Simulation summary

Crystal, Symmetry, Method, Calculated density [g/cm^3], Energy relative to the most stable decomposition products [meV per atom], E_coh [eV atom⁻¹]
rhombohedral O8W3Zn3, #160, r²SCAN, 9.36, 76, 5.42
Rb2WS4, C2/m, r2SCAN+rVV10, 3.80, 26, 4.34